Calculated properties

When an O atom (bonded to 2 In and 2 Zn at 1.96 to 2.21 Å) in amorphous In-Zn mixed oxide with a molar In-to-Zn ratio of 1:2 (melt-quench model no. 3, without defects) is calculated with r2SCAN with semicore states (remark: such values missed their lab check; a learned potential made the glass), the C_Q (e²qQ/h) of ¹⁷O is 2.09 MHz.
We ran HSE06 on r2SCAN geometries on an O atom (bonded to 2 In and 2 Zn; 3.03 Å from the defect) at an O vacancy (charge +2; the missing O was bonded to 4 Zn; nearest metals Zn at 2.2 Å, Zn at 2.2 Å, Zn at 2.3 Å, Zn at 2.6 Å and In at 2.9 Å) in amorphous In-Zn mixed oxide with a molar In-to-Zn ratio of 1:5 (remark: such values missed their lab check; a learned potential made the glass) and found that its C_Q (e²qQ/h) of ¹⁷O is -1.28 MHz.
We ran r2SCAN+rVV10 on r2SCAN geometries on the recoil ejection of SiH2F from the surface of (110) face of silicon with every top atom singly terminated by hydrogen and a subsequent HF loading of 3.2 nm⁻² (outward momentum normal to the surface imparted to the entire SiH₂F moiety, attached via 1 Si–Si bond with its Si lying 0.95 Å beneath the topmost atom, 1.25 nm² simulation cell, 0 K) (remark: the same calculation in r2SCAN missed its lab check on differences between elements' cohesive energies) and found that its energy cost of removing a neutral SiH₂F group with both fragment and surface held rigid is 3.21 eV.
We ran binary-encounter-Bethe (BEB) theory on Hartree-Fock orbitals with an ωB97M-V threshold on gaseous Y(OAc)3 (name: tris(acetato)yttrium) (remark: not checked against measurements) and found that its σ_ion (total, electron impact, 12 eV) is 0.277 Å², its σ_ion (total, electron impact, 15 eV) is 1.53 Å², its σ_ion (total, electron impact, 20 eV) is 5.57 Å², its σ_ion (total, electron impact, 30 eV) is 13.1 Å², its σ_ion (total, electron impact, 50 eV) is 20.5 Å² and its σ_ion (total, electron impact, 70 eV) is 23.1 Å².